tetragonal K₂CaH₄ in I4/mmm, No. 139 was studied in MS-B86bl (remark: doubtful), where its orientationally averaged effective hole mass (harmonic average) equals 3.038 m_e.
Within r²SCAN, tetragonal GdAgS₂ in I4₁md, No. 109 is found to have an orientationally averaged effective hole mass (harmonic average) of 0.570 m_e and a highest spin magnetic moment among all atomic sites of 6.947 μ_B.
Within TM, triclinic C₁₈H₁₂Cl₄ in P-1, No. 2 (remark: doubtful) is found to have an orientationally averaged effective hole mass (harmonic average) of 0.795 m_e.
Within PBEsol, orthorhombic AgZn₂GaS₄ in Ama2, No. 40 is found to have an orientationally averaged effective hole mass (harmonic average) of 0.340 m_e and an energy difference ΔE with respect to the I-42m ordered configuration of 38.71 meV/atom.
monoclinic LiH₄PCO₃ in P2₁/c, No. 14 ([010] axis strained uniaxially by -2.4%) was studied in r2SCAN+D3(BJ) (remark: doubtful), where its orientationally averaged effective hole mass (harmonic average) equals 4.646 m_e.
Within GLLB-SC, Al4SiC4 in P63mc (at 1.5 GPa) is found to have an orientationally averaged effective hole mass (harmonic average) of 1.093 m_e.
Within r²SCAN, rhombohedral CsBrF₆ in R-3m, No. 166 (remark: doubtful) is found to have an orientationally averaged effective hole mass (harmonic average) of 5.755 m_e.
orthorhombic HfTi₃O₈ in Immm, No. 71 was studied in PBEsol, where its orientationally averaged effective hole mass (harmonic average) equals 2.460 m_e.
monoclinic S in C2/c, No. 15 (under +4.5% shear between [010] and [001]) was studied in r²SCAN, where its orientationally averaged effective hole mass (harmonic average) equals 0.585 m_e.
cubic YGaBr₆ in Fm-3m, No. 225 was studied in r²SCAN (remark: doubtful), where its orientationally averaged effective hole mass (harmonic average) equals 1.216 m_e.
Within r²SCAN, Sr3Ta2O8 in R-3m (+2% uniaxial strain along [1-100], other dimensions held) (remark: doubtful) is found to have an orientationally averaged effective hole mass (harmonic average) of 2.323 m_e.
Within HSE06, monoclinic KCN₅O₂ in Cc, No. 9 (biaxially strained by -1.5% in the (001) plane, cell otherwise fixed) (remark: doubtful) is found to have an orientationally averaged effective hole mass (harmonic average) of 2.781 m_e.
Within PBEsol, rhombohedral HgAlBSnO₆ in R3, No. 146 (remark: doubtful) is found to have an orientationally averaged effective hole mass (harmonic average) of 1.817 m_e.
ZrSn2S2Se4 in Cm was studied in optPBE-vdW (remark: doubtful: the gap is so narrow that the bands may be inverted), where its orientationally averaged effective hole mass (harmonic average) equals 0.431 m_e.
tetragonal Ba₃ZnAs₂O in P4/mmm, No. 123 (under an applied pressure of 0.5 GPa) was studied in r²SCAN, where its orientationally averaged effective hole mass (harmonic average) equals 0.333 m_e and its median energy of optical excitations equals 4.293 eV.
Within PBEsol, MgGeO3 in R3 (-3.6% biaxial strain in the (0001) plane) (remark: doubtful) is found to have an orientationally averaged effective hole mass (harmonic average) of 1.841 m_e.